Calculated properties

According to HSEsol, P substituting for O in zirconium orthogermanate (I41/amd) (substitution level 1/24) has a computed largest energy gap near the Fermi level of 1.824 eV, a computed energy gap between occupied and unoccupied states of 1.716 eV, a total spin moment ms of the cell of 1 μ_B and a largest on-site spin moment of 0.389 μ_B.
At the DFT-PBEsol level, Gd substituting for Lu in LuFrS2 (P63/mmc) (substitution level 1/8) shows a computed largest energy gap near the Fermi level of 1.772 eV and a computed energy gap between occupied and unoccupied states of 1.772 eV.
At the HISS level, Si substituting for Sb (site 1 of 2) in RbFrSb3 (Fmmm) (substitution level 1/18) shows a computed largest energy gap near the Fermi level of 0.278 eV, a computed energy gap between occupied and unoccupied states of 0.242 eV and a largest on-site spin moment of 0.189 μ_B.
At the DFT-HSE06 level, a neutral Te-site vacancy (site 4 of 4) in Zn4CdSeTe4 (Cm) (30-atom simulation cell) shows a computed largest energy gap near the Fermi level of 1.856 eV and a computed energy gap between occupied and unoccupied states of 1.856 eV.